Calculated properties

Q: What does GGA-PBEsol give for Ba3AlAs3 in Cmce (+3% biaxial strain in the (001) plane)?
A: The electron band mass is 0.64 mₑ.

Q: What does DFT-LDA give for ordered W0.5Mo0.5O2 in P-6m2?
A: The electron band mass is 0.64 mₑ.

Q: What does GGA-PBEsol give for InAlO3 in P63/mmc?
A: The electron band mass is 0.27 mₑ.

Task: estimate the GGA-PBE result for La2ScLuO6 in P4/mmm.
Answer: electron band mass 0.93 mₑ

Task: estimate the r²SCAN result for LaNbO4 in Cmmm.
Answer: electron band mass 0.77 mₑ

Q: What does GGA-PBEsol give for Ca2TiSnO6 in Pmm2 (remark: doubtful)?
A: The electron band mass is 0.69 mₑ.

Q: What does vdW-DF-C09 give for GeTi2O6 in C222?
A: The electron band mass is 2.98 mₑ.

Task: estimate the rev-vdW-DF2 result for cubic perovskite CaHfO3 in Pm-3m.
Answer: electron band mass 0.51 mₑ

Task: estimate the r2SCAN+rVV10 result for LaGaBi2O6 in R3.
Answer: electron band mass 2.00 mₑ

Task: estimate the GGA-PBE result for wurtzite AlN (+0.5% uniaxial strain along [0001]).
Answer: electron band mass 0.30 mₑ

Q: What does GGA-PBEsol give for Li2NiH4 in I4/mmm (on the lattice of Li2PdH4)?
A: The electron band mass is 0.43 mₑ.

Q: What does GGA-PBEsol give for M'-type LuTaO4 (+2% uniaxial strain along [010]) (remark: doubtful)?
A: The electron band mass is 2.01 mₑ.